formula, symmetry, system, method, result
monoclinic hafnium titanium selenide HfTiSe4, "C2/m, #12", "sheet, 1-layer", r2SCAN+D3(BJ), ionization potential 5.57 eV
AgAuY2O4, P-6m2, "Sn substituting for Y, 1 in 8", PBEsol, substitution energy 6.11 eV